First-principles data

Calculations on orthorhombic Cd$_{2}$MgS$_{2}$Te in Imm2 with DFT (r2SCAN) yield a mean electron effective mass of 0.18 electron masses.
Calculations on monoclinic Ba$_{4}$Cd$_{2}$Bi$_{3}$As in Cm with hybrid DFT (HSE06) yield a mean electron effective mass of 0.09 electron masses.
With DFT (r2SCAN), we obtain for monoclinic Tl$_{2}$Ga$_{3}$P$_{3}$S$_{3}$ in Pm a mean electron effective mass of 0.14 electron masses.
Calculations on rhombohedral LiSc$_{2}$NbO$_{6}$ in R3 with TASK yield a mean electron effective mass of 2.75 electron masses.
Calculations on tetragonal SrCuN in P4$_{2}$/mmc with HLE17 yield a mean electron effective mass of 0.33 electron masses.
Calculations on trigonal CaTlO$_{6}$I in P312 with DFT (PBEsol) yield a mean electron effective mass of 0.40 electron masses.
Calculations on monoclinic KHCl$_{2}$ in C2/c with DFT (r2SCAN) yield a mean electron effective mass of 0.47 electron masses.
Calculations on monoclinic B$_{3}$PAsSb in Cm with DFT (r2SCAN) yield a mean electron effective mass of 0.29 electron masses.